{"formula": "monoclinic ThPbCs2S4", "sg": "P2/m", "xc": "r2SCAN+rVV10", "Pugh's ductility index (B/G)": 1.88, "longitudinal sound velocity [km/s]": 3.58, "transverse sound velocity [km/s]": 2.00, "mean sound speed [km/s]": 2.22, "T_D [K]": 209, "κ_min [W/m·K]": 0.42}
{"formula": "Ca3Cu4Ga2", "sg": "C2/m", "xc": "r2SCAN", "remark": "metallic, and in good metals electrons carry most of the heat", "Pugh's ductility index (B/G)": 2.12, "longitudinal sound velocity [km/s]": 4.54, "transverse sound velocity [km/s]": 2.44, "mean sound speed [km/s]": 2.73, "T_D [K]": 301, "κ_min [W/m·K]": 0.72}
{"formula": "cubic InAuZr", "sg": "F-43m", "xc": "r2SCAN", "Pugh's ductility index (B/G)": 2.12, "longitudinal sound velocity [km/s]": 4.42, "transverse sound velocity [km/s]": 2.38, "mean sound speed [km/s]": 2.65, "T_D [K]": 280, "κ_min [W/m·K]": 0.64}
{"formula": "orthorhombic Ru6Zr5Mg", "sg": "Immm", "xc": "r2SCAN", "remark": "metallic, and in good metals electrons carry most of the heat", "Pugh's ductility index (B/G)": 2.12, "longitudinal sound velocity [km/s]": 5.82, "transverse sound velocity [km/s]": 3.13, "mean sound speed [km/s]": 3.50, "T_D [K]": 406, "κ_min [W/m·K]": 1.0}
{"formula": "Rb5Te3", "sg": "I4/m", "xc": "r2SCAN+rVV10", "Pugh's ductility index (B/G)": 1.71, "longitudinal sound velocity [km/s]": 2.68, "transverse sound velocity [km/s]": 1.53, "mean sound speed [km/s]": 1.70, "T_D [K]": 146, "κ_min [W/m·K]": 0.27}
{"formula": "Fe2TaGa", "sg": "Fm-3m", "xc": "r2SCAN", "Pugh's ductility index (B/G)": 1.62, "longitudinal sound velocity [km/s]": 5.08, "transverse sound velocity [km/s]": 2.96, "mean sound speed [km/s]": 3.28, "T_D [K]": 412, "κ_min [W/m·K]": 1.1}
{"formula": "orthorhombic CuPt3Ba4", "sg": "Pmm2", "xc": "r2SCAN", "remark": "metallic, and in good metals electrons carry most of the heat", "Pugh's ductility index (B/G)": 2.30, "longitudinal sound velocity [km/s]": 2.72, "transverse sound velocity [km/s]": 1.43, "mean sound speed [km/s]": 1.60, "T_D [K]": 153, "κ_min [W/m·K]": 0.32}
{"formula": "tetragonal InPt9Zr2", "sg": "P4/mmm", "xc": "r2SCAN", "remark": "metallic, and in good metals electrons carry most of the heat", "Pugh's ductility index (B/G)": 2.52, "longitudinal sound velocity [km/s]": 4.49, "transverse sound velocity [km/s]": 2.28, "mean sound speed [km/s]": 2.56, "T_D [K]": 301, "κ_min [W/m·K]": 0.79}
{"formula": "orthorhombic OsLu2B6", "sg": "Pbam", "xc": "r2SCAN", "remark": "metallic, and in good metals electrons carry most of the heat", "Pugh's ductility index (B/G)": 1.08, "longitudinal sound velocity [km/s]": 6.82, "transverse sound velocity [km/s]": 4.39, "mean sound speed [km/s]": 4.82, "T_D [K]": 663, "κ_min [W/m·K]": 1.8}
{"formula": "tetragonal Ti2Ca2BaH14", "sg": "I4/mmm", "xc": "r2SCAN", "Pugh's ductility index (B/G)": 1.44, "longitudinal sound velocity [km/s]": 6.19, "transverse sound velocity [km/s]": 3.71, "mean sound speed [km/s]": 4.11, "T_D [K]": 574, "κ_min [W/m·K]": 1.7}
{"formula": "tetragonal PdMn2Ti3", "sg": "P4/mmm", "xc": "r2SCAN", "remark": "metallic, and in good metals electrons carry most of the heat", "Pugh's ductility index (B/G)": 2.41, "longitudinal sound velocity [km/s]": 6.33, "transverse sound velocity [km/s]": 3.27, "mean sound speed [km/s]": 3.66, "T_D [K]": 454, "κ_min [W/m·K]": 1.2}
{"formula": "monoclinic Bi2In2Au2Pt", "sg": "C2/m", "xc": "r2SCAN+rVV10", "remark": "metallic, and in good metals electrons carry most of the heat", "Pugh's ductility index (B/G)": 3.58, "longitudinal sound velocity [km/s]": 3.15, "transverse sound velocity [km/s]": 1.42, "mean sound speed [km/s]": 1.60, "T_D [K]": 165, "κ_min [W/m·K]": 0.40}
{"formula": "Ni2Cu3Zn2", "sg": "P-1", "xc": "r2SCAN", "remark": "metallic, and in good metals electrons carry most of the heat", "Pugh's ductility index (B/G)": 2.90, "longitudinal sound velocity [km/s]": 5.16, "transverse sound velocity [km/s]": 2.51, "mean sound speed [km/s]": 2.82, "T_D [K]": 371, "κ_min [W/m·K]": 1.1}
{"formula": "orthorhombic Ga2FeMn", "sg": "Pmmm", "xc": "r2SCAN", "remark": "metallic, and in good metals electrons carry most of the heat", "Pugh's ductility index (B/G)": 1.76, "longitudinal sound velocity [km/s]": 5.24, "transverse sound velocity [km/s]": 2.98, "mean sound speed [km/s]": 3.32, "T_D [K]": 415, "κ_min [W/m·K]": 1.1}
{"formula": "tetragonal Pt4PdNi5", "sg": "P4/mmm", "xc": "r2SCAN", "remark": "metallic, and in good metals electrons carry most of the heat", "Pugh's ductility index (B/G)": 2.35, "longitudinal sound velocity [km/s]": 4.82, "transverse sound velocity [km/s]": 2.51, "mean sound speed [km/s]": 2.81, "T_D [K]": 355, "κ_min [W/m·K]": 0.99}
{"formula": "Zr6CrSb2", "sg": "P-62m", "xc": "r2SCAN", "remark": "metallic, and in good metals electrons carry most of the heat", "Pugh's ductility index (B/G)": 1.84, "longitudinal sound velocity [km/s]": 5.08, "transverse sound velocity [km/s]": 2.85, "mean sound speed [km/s]": 3.17, "T_D [K]": 337, "κ_min [W/m·K]": 0.77}
{"formula": "tetragonal Zn6PdRh", "sg": "P4/mmm", "xc": "r2SCAN", "remark": "metallic, and in good metals electrons carry most of the heat", "Pugh's ductility index (B/G)": 3.30, "longitudinal sound velocity [km/s]": 4.64, "transverse sound velocity [km/s]": 2.16, "mean sound speed [km/s]": 2.43, "T_D [K]": 302, "κ_min [W/m·K]": 0.87}
{"formula": "hexagonal Fe6LaSi6", "sg": "P6/mmm", "xc": "r2SCAN", "remark": "metallic, and in good metals electrons carry most of the heat", "Pugh's ductility index (B/G)": 1.77, "longitudinal sound velocity [km/s]": 6.33, "transverse sound velocity [km/s]": 3.59, "mean sound speed [km/s]": 3.99, "T_D [K]": 498, "κ_min [W/m·K]": 1.3}
{"formula": "cubic MoLiCsO4", "xc": "r2SCAN", "Pugh's ductility index (B/G)": 2.67, "longitudinal sound velocity [km/s]": 4.05, "transverse sound velocity [km/s]": 2.02, "mean sound speed [km/s]": 2.27, "T_D [K]": 244, "κ_min [W/m·K]": 0.59}
{"formula": "Ca4AlSn3", "sg": "Pmm2", "xc": "r2SCAN", "remark": "metallic, and in good metals electrons carry most of the heat", "Pugh's ductility index (B/G)": 1.48, "longitudinal sound velocity [km/s]": 4.57, "transverse sound velocity [km/s]": 2.73, "mean sound speed [km/s]": 3.02, "T_D [K]": 289, "κ_min [W/m·K]": 0.58}
{"formula": "LaRuGa2", "sg": "Pnma", "xc": "r2SCAN", "remark": "metallic, and in good metals electrons carry most of the heat", "Pugh's ductility index (B/G)": 2.55, "longitudinal sound velocity [km/s]": 4.47, "transverse sound velocity [km/s]": 2.27, "mean sound speed [km/s]": 2.54, "T_D [K]": 279, "κ_min [W/m·K]": 0.68}
{"formula": "tetragonal NiMg2LaCa", "sg": "P4/mmm", "xc": "r2SCAN", "remark": "metallic, and in good metals electrons carry most of the heat", "Pugh's ductility index (B/G)": 1.71, "longitudinal sound velocity [km/s]": 4.54, "transverse sound velocity [km/s]": 2.60, "mean sound speed [km/s]": 2.89, "T_D [K]": 286, "κ_min [W/m·K]": 0.60}
{"formula": "rhombohedral Ta4Ti2Ba7O21", "sg": "R-3m", "xc": "r2SCAN", "Pugh's ductility index (B/G)": 2.05, "longitudinal sound velocity [km/s]": 5.37, "transverse sound velocity [km/s]": 2.92, "mean sound speed [km/s]": 3.26, "T_D [K]": 402, "κ_min [W/m·K]": 1.1}
{"formula": "tetragonal RhRuBa2Si2", "sg": "P-4m2", "xc": "r2SCAN+rVV10", "remark": "metallic, and in good metals electrons carry most of the heat", "Pugh's ductility index (B/G)": 1.59, "longitudinal sound velocity [km/s]": 3.36, "transverse sound velocity [km/s]": 1.96, "mean sound speed [km/s]": 2.18, "T_D [K]": 214, "κ_min [W/m·K]": 0.44}